Simulation summary

Calculations on the (010) facet of Pt6STe5 (space group Cm, No. 8) (17.5 Å slab) with GGA-PBEsol yield a surface energy γ of 1.04 J/m².
Calculations on the (010) facet of AsGa3P2 (space group Imm2, No. 44) (5.9 Å slab) with HSE06@PBE yield a calculated lowest direct band-gap energy E_dir of 1.664 eV.
Calculations on the point defect C_{N} (site 5 of 8) in ordered Ge1.5Si1.5N4 (space group Cc, No. 9) (sublattice concentration 1/16) with SevenNet-0 (machine-learned potential) yield a substitution energy of 2.91 eV.
With RPBE+D3, we obtain for the (100) facet of GaSb (space group I-4m2, No. 119) (11.1 Å slab) (remark: doubtful: it includes the strain energy of another functional's geometry) a surface energy γ of 0.53 J/m².
Calculations on a two-dimensional (2D) nanosheet of ordered Hf0.5Ti0.5S2 (space group C2/c, No. 15) (1 layer thick) with PBE+D3(BJ) yield an EA of 5.54 eV.
Calculations on the (11-20) facet of C2PbSi (space group P3m1, No. 156) (6.8 Å slab) with HSE06@PBE yield a calculated lowest direct band-gap energy E_dir of 0.831 eV.
Calculations on the (100) facet of Cl2Sr (space group Pnnm, No. 58) (9.9 Å slab) with r²SCAN+D3(BJ)-ATM yield an ionisation energy of 7.75 eV.
With GGA-PBE, we obtain for BaSi2 (space group Fddd) an electronic DOS in a window of about ±0.4 eV centered on the Fermi energy of 0.300 states/eV per atom.
With GGA-PBEsol, we obtain for the point defect P_{Se} (next to 3 Cu and 1 Zn) in CuSe2Zn (space group R3m, No. 160) (doped with 12.5% phosphorus) an a-axis lattice constant of 3.867 angstrom, a unit cell dimension c of 19.11 angstrom, a mean dopant-site bond length (CN = 4) of 2.265 angstrom and a relative change in volume per atom of -1.861 %.
With GGA-PBE, we obtain for Ga substituting for Zn (site 1 of 4) in MgZn2O3 (space group P3m1) (25% Ga) an a-axis lattice constant of 3.334 angstrom, a unit cell dimension c of 15.70 angstrom, a mean dopant-site bond length (CN = 4) of 1.998 angstrom and a relative change in volume per atom of 2.540 %.
Experiment gives MgO (Fm-3m) an ionisation energy of 9.1 eV (UPS). With vdW-DF-C09, we obtain for the (11-20) facet of wurtzite MgO (space group P63mc, No. 186) (5.0 Å slab) an ionisation energy of 5.14 eV.
With GGA-PBEsol, we obtain for the (010) surface of CoNiGeSi (space group Pmn21) (15.8 Å film) an average nearest-neighbor distance of 2.287 angstrom, a film thickness measured between the outermost atomic centers of 15.08 angstrom and a minimum distance between any two atoms of 2.229 angstrom.
Calculations on the point defect V_{Ti}^{×} in AlCNbTi (space group P-6m2, No. 187) ((0001)-oriented, in-plane biaxial strain of +0.5%, supercell size 32 atoms) with GGA-PBEsol yield an electronic DOS in a window of about ±0.4 eV centered on the Fermi energy of 0.384 states/eV per atom.
Calculations on Hf2Zr3CN4 (space group R-3m) with MACE-MPA-0 (machine-learned potential) yield a G_VRH of 150.1 GPa, a Young's modulus (Voigt–Reuss–Hill average) of 377.7 GPa, a stiffness matrix element C11 of 452.3 GPa, a stiffness matrix element C12 of 154.5 GPa, a stiffness matrix element C13 of 174.2 GPa and a stiffness matrix element C33 of 432.8 GPa.
Calculations on ordered PbMo0.5W0.5O4 (space group I-4, No. 82) with GGA-PBE yield a directionally averaged hole effective mass (harmonic mean) of 1.551 m_0, a G_VRH of 22.94 GPa, a Young's modulus (Voigt–Reuss–Hill average) of 61.59 GPa, a highest Γ-point phonon frequency of the simulation cell of 888.3 cm⁻¹, a mixing enthalpy with respect to I41/a PbWO4 and I41/a PbMoO4 of 0.131 meV per atom and a Poisson's ratio (Hill) of 0.343.
Calculations on CuS2 (space group Pa-3) with GGA-PBE yield an electronic DOS in a window of about ±0.4 eV centered on the Fermi energy of 0.506 states/eV per atom.
With DFT-LDA, we obtain for the (11-20) facet of CrMo3N4 (space group P-6m2, No. 187) (7.0 Å slab) (remark: doubtful) an electronic DOS in a window of about ±0.2 eV centered on the Fermi energy of 0.589 states/eV per atom.
In experiments on bulk CSi (3C, F-43m), the smallest direct gap is 6.0 eV (298 K). Calculations on the (110) facet of 3C-CSi (space group F-43m, No. 216) (9.2 Å slab, dangling bonds saturated with H) with HSE06@PBE yield a calculated lowest direct band-gap energy E_dir of 2.991 eV.
With MACE-MPA-0 (machine-learned potential), we obtain for a neutral In interstitial in In2AlGaN4 (space group Pm) (32-atom cell, from the pure elements) an E_form of 5.89 eV.
With GGA-PBEsol, we obtain for GaIn2P3 (space group Cm, No. 8) (remark: doubtful: it relaxed to a cell whose proportions differ from the given one's by over 8%) a mean atomic volume of 23.5 Å3/atom.
With GGA-PBEsol, we obtain for ScGaO3 (space group R3c) a static k value of 18.1.
When CNb (Fm-3m) is measured, the mean surface energy is 2.35 J/m². With PET-MAD-S 1.6 (machine-learned potential), we obtain for the (10-10) facet of CNb (space group P63/mmc, No. 194) (12.8 Å slab) a surface energy γ of 2.31 J/m².
With GGA-PBE, we obtain for the (010) facet of O5Ta2 (space group Pmmn, No. 59) (6.6 Å slab) an ionisation energy of 5.60 eV.
Calculations on the (100) facet of ordered Hf0.25Ti0.75 (space group Imm2, No. 44) (9.0 Å slab) with RPBE yield a calculated bandgap of 0.00 eV.